ferroelectric orthorhombic HfO2, Si_Hf–Al_Hf complex, charge 0, spin 1/2, about C1 symmetry, nucleus: O with 1 Si at 1.67 Å and 2 Hf at 2.22 to 2.33 Å, 2.67 Å from the atom with the most spin by HSE06 hybrid DFT (remark: a lower, rearranged state exists; the electron may be partly the host's own; the sign means little, as η is near 1) → quadrupole coupling eQVzz/h of ¹⁷O 4.48 MHz, field-gradient asymmetry η 0.92